Computed values

formula, system, method, remark, result
boron at the Σ5 (210)[001] symmetric tilt grain boundary in bcc tungsten, solute concentration at the boundary of 1 atom/0.90 nm², RPBE, only its sign in r2SCAN was checked against measurements; may depend strongly on the coverage; the fracture surfaces are metastable, "Rice-Wang strengthening energy per solute atom (positive = strengthening, negative = embrittling), solute left at its as-cleaved site 0.65 eV"
"Si-site Al at the commensurate WSi2(110)/TaN(0001) heterointerface, with tetragonal WSi2 and Ta-terminated TaN of WC type", "1 solute per 0.71 nm², 4:9 surface unit cell match, twist angle 0.2°, TaN strain 3.1% and 2.3%", RPBE, "the same calculation in r2SCAN missed its lab check; an idealized interface, with no sites tried inside the TaN; the conductor would break within itself first", "Δ(2γ_int) per solute atom in the Rice-Wang model, solute on the WSi2 fracture surface (negative = embrittling) 0.06 eV"
fcc Cu symmetric tilt Σ5 (310)/[001] GB with Nb solute, solute concentration at the boundary of 1 atom/0.81 nm², RPBE, only its sign in r2SCAN was checked against measurements, "Rice-Wang embrittlement energy per solute atom, signed negative for embrittlers and positive for cohesion enhancers, solute at its lowest-energy site on either fracture surface 0.57 eV"
Co at the coincidence interface of Mo(110) with N-terminated WC-type TaN(0001), "one solute atom per 1.05 nm², matched at 15:14 surface cells, rotated by 0.4°, TaN strained by 1.4% and -0.7%", r2SCAN meta-GGA, "this method missed its lab check; an idealized interface, with no sites tried inside the TaN; the fracture surfaces are metastable", "change in ideal work of separation per segregant atom, Rice-Wang thermodynamic model, segregant on the Mo fracture surface (negative if embrittling) -0.60 eV; solute-induced change in work of separation, with the solute on the Mo side after fracture -0.09 J/m2"
Ni segregant at the N-terminated Ru(0001)/TiN(111) coincidence interface, "1 solute per 1.01 nm², 16:13 surface unit cell match, twist angle 13.9°, TiN strain 0.3% and 0.3%", r2SCAN meta-GGA, "this method missed its lab check; an idealized interface, with no sites tried inside the TiN", "Δ(2γ_int) per solute atom in the Rice-Wang model, solute on the TiN fracture surface (negative = embrittling) 0.00 eV; W_sep(segregated) − W_sep(clean) per unit area, solute on the TiN fracture surface 0.00 J/m2"
Σ3 (111)[1-10] symmetric tilt CSL boundary in CsCl-type RuAl with Al substituted by Cr, solute concentration at the boundary of 1 atom/0.62 nm², GGA-PBEsol, not checked against measurements; the fracture surfaces are metastable, "Rice-Wang embrittlement energy per solute atom, signed negative for embrittlers and positive for cohesion enhancers, solute at its lowest-energy site on either fracture surface -0.91 eV"
Cr at the Σ11 (113)[1-10] symmetric tilt grain boundary in bcc Mo, one solute atom per 0.99 nm², RPBE, only its sign in r2SCAN was checked against measurements, "Rice-Wang embrittlement energy per solute atom, signed negative for embrittlers and positive for cohesion enhancers, solute at its lowest-energy site on either fracture surface 0.51 eV"
P substituting for Ti at the coincidence interface of C54 TiSi2(001) with Ru(0001), "interfacial solute concentration 1 atom per 0.79 nm², surface meshes matched 1:3, azimuthal rotation 29.9°, epitaxial strains in Ru of 2% and 1.4%, Miller indices for a < b < c", RPBE, "the same calculation in r2SCAN missed its lab check; an idealized interface, with no sites tried inside the Ru; the conductor would break within itself first", "change in ideal work of separation per segregant atom, Rice-Wang thermodynamic model, segregant on the Ru fracture surface (negative if embrittling) -3.02 eV"